DFT results

formula	system	functional	remark	ΔV (electrostatic potential averaged over atomic sites, layer 2 − layer 1, counted from the bottom) [mV]	ΔV (electrostatic potential averaged over atomic sites, layer 3 − layer 2, counted from the bottom) [mV]	ΔV (electrostatic potential averaged over atomic sites, layer 4 − layer 3, counted from the bottom) [mV]	ΔV (electrostatic potential averaged over atomic sites, layer 5 − layer 4, counted from the bottom) [mV]
5-layer stack of MoSe2 in AbA BcB AbA BcB CaC stacking	sites labeled bottom to top, uppercase for anions and lowercase for cations	rev-vdW-DF2 with spin-orbit coupling	not checked against measurements	-40.8	49.8	-52.7	-63.1